| compound | symmetry | method | remark | formation energy [eV/atom] |
|---|---|---|---|---|
| Ag2In2SSe3 | C2 | r²SCAN+rVV10 | - | -0.5 |
| CoPd3Si8 | Cmmm | HSE06 | - | -0.3 |
| tetragonal La4SnSe2S | I4/mmm, tetragonal | r²SCAN+D3(BJ) | - | -2.0 |
| VRh | Cmmm | HSE06 | - | -0.6 |
| tetragonal Ni2Cu2InSn | I4mm, tetragonal | LDA | doubtful: it includes the strain energy of another functional's geometry | -0.1 |
| Li2TeBr6 | R-3 | rVV10 | - | -1.2 |
| hexagonal HfZrCS | P-6m2, hexagonal | MS-B86bl | - | -1.4 |
| CaCuGe | P-6m2 | PET-OMat-S (machine-learned potential) | - | -0.4 |
| monoclinic LiZrAsO5 | C2/c, monoclinic | r2SCAN | - | -2.5 |
| ZnCd3O4 | P-43m | r2SCAN | - | -1.3 |
| tetragonal ordered RbNa0.5Li0.5S | P-4m2, tetragonal | PBEsol | - | -1.1 |
| tetragonal LaAlGe | I41md, tetragonal | r2SCAN | - | -0.8 |
| monoclinic Au2GeSe3 | Cc, monoclinic | LDA | - | -0.1 |
| tetragonal CuHg2GaTe4 | I-4, tetragonal | r2SCAN | - | -0.3 |
| rhombohedral Pb3SnS4 | R-3m, rhombohedral | HSE06 | - | -0.5 |
| orthorhombic LaInGaSn | Pmmm, orthorhombic | r2SCAN | - | -0.6 |
| NbRhSn | F-43m | PBEsol | - | -0.5 |
| Au4ZrS4 | I-42m | r²SCAN+SOC | - | -0.4 |
| orthorhombic ordered BaZn0.75Cd0.25Sn | Imm2, orthorhombic | r2SCAN | - | -0.6 |
| tetragonal MgGaAl | I4mm, tetragonal | PET-MAD-S 1.6 (machine-learned potential) | - | 0.0 |
| monoclinic Ba3Sc2ZrS7O2 | C2/m, monoclinic | HSE06 | - | -2.2 |
| AgInSTe | I212121 | PBEsol | - | -0.3 |
| NbTi3Si4 | Pmm2 | r2SCAN | - | -0.4 |
| monoclinic ordered Pb2SnSTe0.5Se1.5 | C2, monoclinic | HSE06 | - | -0.5 |